compound & space group & case & lab value & functional & result \\
\hline
Fe1 O24 Ti11 & No. 71 & - & - & r2SCAN+U & max. atomic moment 3.40 μB; volume magnetization μ0M 0.00 T; energy gain of the FM state over the most stable alternative spin configuration -21 meV per magnetic atom \\
Mg1 Rh2 Zr1(111) surface & No. 225 & - & - & PBEsol & γ_surf 2.20 J/m^2 \\
Mg1 Te2 Zn1 & No. 122 & - & - & HSE06 & theoretical Eg^dir 2.79 eV \\
KBa7Sr7Gd(O2)16 & P1 & - & - & r2SCAN & theoretical band gap Eg 3.25 eV \\
Al1 Fe2 Hf1 & No. 225 & - & - & r2SCAN & mass per unit volume 9.19 g/cm3; E_compound − E_competing phases 155 meV atom⁻¹; cohesion energy 5.02 eV per atom; total density of states (TDOS) at EF 0.90 per eV per atom \\
Ba1 S2 Zn1 & No. 62 & substitutional P impurity at the S site & - & r2SCAN, against HSE06's band edges & donor CTL below the CB minimum 2.21 eV; acceptor ionization energy ΔEA from the valence band edge 1.20 eV; deepest defect transition level, from the nearer of the VBM and CBM 1.20 eV \\
H4 N2 Zn1 & No. 122 & - & - & HSE06 & theoretical band gap Eg 3.81 eV \\
chalcopyrite magnesium silicon arsenide & - & - & - & r2SCAN+rVV10 & mass per unit volume 3.62 g/cm3; E_compound − E_competing phases -21 meV atom⁻¹; cohesion energy 3.60 eV per atom \\
W5ReSi12 & Cmmm & - & - & r2SCAN & volume per atom 13.3 Å^3/atom \\
LiMgBN2 & I-4m2 & - & - & r2SCAN & formation enthalpy -1.08 eV per atom \\
SrCuO2 & Cmcm & (010) surface & - & r2SCAN+U+rVV10 & γ_surf 0.87 J/m^2 \\
TiRu2OsAl2 & Cmmm & (100) surface & - & r2SCAN & adsorption energy of the undissociated N2 molecule with the r²SCAN meta-GGA -0.86 eV \\
Ag3 F18 Y4 & No. 217 & - & - & HSE06 & theoretical band gap Eg 2.42 eV \\
thorium oxysulfide & No. 198 & - & ThOS (P4/nmm): bulk modulus 201 GPa & r2SCAN+rVV10 & bulk modulus B0 114 GPa \\
Al2 Hg1 S4(100) surface & No. 227 & - & - & r2SCAN & γ_surf 0.53 J/m^2 \\
Mo1 O3 Sc1 & No. 161 & neutral vacant Mo site, Mo-rich conditions & - & r2SCAN+U & formation energy E_f 3.17 eV \\